Computed values

compound & space group & functional & remark & top zone-centre optical mode [1/cm] \\
\hline
orthorhombic Ni5Ag3 & Cmmm & SevenNet-0 (machine-learned potential) & without LO-TO splitting & 227 \\
orthorhombic Ta11Mo & Cmmm & MACE-MPA-0 (machine-learned potential) & without LO-TO splitting & 170 \\
NbIr8 & I4/mmm & GFN1-xTB (tight binding) & without LO-TO splitting & 171 \\
triclinic C23H11F5Te2S2 & P-1 & HSE06+D3(BJ) & without LO-TO splitting & 3277 \\
Ta4Mn & I4/m & PBEsol & without LO-TO splitting & 229 \\
orthorhombic CdNi5 & Cmmm & SevenNet-0 (machine-learned potential) & without LO-TO splitting & 262 \\
Ir2PbGa2 & P63/mmc & PBEsol & without LO-TO splitting & 211 \\
tetragonal ordered InP0.5As0.5 & P-4m2 & r²SCAN & without LO-TO splitting & 318 \\